First-principles data

[PBE0-D3(BJ)] gaseous SiFCl3: electric dipole moment = 0.56 D, E(HOMO) = -9.64 eV, calculated HOMO-LUMO energy gap = 8.96 eV, zero-point vibrational energy = 22.6 kJ mol⁻¹, standard entropy S° at 298 K = 332 J/(mol K), harmonic vibrational frequency of the most intense IR band = 638 cm-1
[ωB97M-V without VV10//ωB97X-D3(BJ)] gaseous CuS, name: copper monosulfide: μ = 4.43 D
[PBE0-D3(BJ)] gaseous IrCl(PF3)2: electric dipole moment = 1.63 D, E(HOMO) = -7.64 eV, calculated HOMO-LUMO energy gap = 4.42 eV, zero-point vibrational energy = 62.5 kJ mol⁻¹, standard entropy S° at 298 K = 461 J/(mol K), harmonic vibrational frequency of the most intense IR band = 967 cm-1
[scalar-relativistic r²SCAN] an isolated pair of neutral Ga and Zr atoms, lowest electronic state found, positive if the Zr end is positive: dipole moment μ at an interatomic distance of 1.3 Å = 5.55 D, dipole moment μ at an interatomic distance of 1.4 Å = 5.42 D, dipole moment μ at an interatomic distance of 1.5 Å = 5.30 D, dipole moment μ at an interatomic distance of 1.6 Å = 2.39 D, dipole moment μ at an interatomic distance of 1.8 Å = 1.73 D, dipole moment μ at an interatomic distance of 2 Å = 1.70 D
[ωB97M-V without VV10//ωB97X-D3(BJ)] gaseous PtH2, name: platinum dihydride: μ = 1.78 D
[PBE0-D3(BJ)] gaseous Sc(NEtMe)3: electric dipole moment = 1.49 D, E(HOMO) = -5.49 eV, calculated HOMO-LUMO energy gap = 4.80 eV, zero-point vibrational energy = 860.9 kJ mol⁻¹, standard entropy S° at 298 K = 596 J/(mol K), harmonic vibrational frequency of the most intense IR band = 2940 cm-1
[ωB97X-D3(BJ)] gaseous SiHCl: dipole moment μ = 1.05 D
[PBE0-D3(BJ)] gaseous SnH2(C2H4): electric dipole moment = 2.11 D, E(HOMO) = -6.11 eV, calculated HOMO-LUMO energy gap = 4.61 eV, zero-point vibrational energy = 170.7 kJ mol⁻¹, standard entropy S° at 298 K = 316 J/(mol K), harmonic vibrational frequency of the most intense IR band = 1741 cm-1
[scalar-relativistic r²SCAN] an isolated pair of neutral Ar and Re atoms, lowest electronic state found, positive if the Re end is positive: dipole moment μ at an interatomic distance of 3.5 Å = -0.55 D
[scalar-relativistic r²SCAN] Ti–Tc pair (neutral atoms, isolated), lowest-energy state found, μ > 0 for Tc(δ+) polarity: dipole moment μ at an interatomic distance of 0.25 Å = 2.89 D, dipole moment μ at an interatomic distance of 0.3 Å = 2.90 D, dipole moment μ at an interatomic distance of 0.35 Å = 0.14 D, dipole moment μ at an interatomic distance of 0.4 Å = -1.13 D, dipole moment μ at an interatomic distance of 0.45 Å = -3.34 D, dipole moment μ at an interatomic distance of 0.5 Å = -4.77 D
[ωB97M-V without VV10//ωB97X-D3(BJ)] gaseous CuCl(N2), name: chloro(dinitrogen)copper: μ = 5.76 D
[PBE0-D3(BJ)] gaseous Ir(dmp)3, dmp: 3-dimethylaminopropyl: electric dipole moment = 4.90 D, E(HOMO) = -4.65 eV, calculated HOMO-LUMO energy gap = 4.31 eV, zero-point vibrational energy = 1338.2 kJ mol⁻¹, standard entropy S° at 298 K = 626 J/(mol K), harmonic vibrational frequency of the most intense IR band = 2995 cm-1
[scalar-relativistic r²SCAN] an isolated pair of neutral Co and Kr atoms, lowest electronic state found, positive if the Kr end is positive: dipole moment μ at an interatomic distance of 1.2 Å = -1.06 D, dipole moment μ at an interatomic distance of 1.3 Å = -1.39 D, dipole moment μ at an interatomic distance of 1.4 Å = -1.20 D, dipole moment μ at an interatomic distance of 1.5 Å = -0.87 D, dipole moment μ at an interatomic distance of 1.6 Å = -0.44 D, dipole moment μ at an interatomic distance of 1.8 Å = 0.96 D
[PBE0-D3(BJ)] gaseous Mn(tfac)2, tfac: trifluoroacetylacetonato: electric dipole moment = 4.17 D, E(HOMO) = -6.88 eV, calculated HOMO-LUMO energy gap = 4.40 eV, zero-point vibrational energy = 471.5 kJ mol⁻¹, standard entropy S° at 298 K = 673 J/(mol K), harmonic vibrational frequency of the most intense IR band = 1673 cm-1
[ωB97M-V without VV10//ωB97X-D3(BJ)] gaseous Ta(SH)3, name: tris(sulfanyl)tantalum (remark: a ground state's spin is unsure): μ = 0.38 D
[PBE0-D3(BJ)] gaseous InBr3(PMe3): electric dipole moment = 8.29 D, E(HOMO) = -7.68 eV, calculated HOMO-LUMO energy gap = 6.12 eV, zero-point vibrational energy = 306.2 kJ mol⁻¹, standard entropy S° at 298 K = 527 J/(mol K), harmonic vibrational frequency of the most intense IR band = 981 cm-1